Calculated properties

Calculations on Ba₄SbTe₂Br (I4/mmm, #139) with OFR2 yield a formation energy of -1.85 eV/atom. With HSE, we obtain for a (001) surface slab of RhAsTe (~12 Å thick, outermost As replaced by P) a computed smallest direct gap of 0.584 eV. With GGA-PBEsol, we obtain for Br substituting for Se in Sc5SeS4 (R-3m) (1 in 4) a substitution energy of 1.11 eV. With optPBE-vdW, we obtain for a (001) slab of AuInTe₂ (I4̄2m, #121) (film 20.7 angstroms in thickness) (remark: doubtful: it includes the strain energy of another functional's geometry) a surface energy of 0.16 J/m2.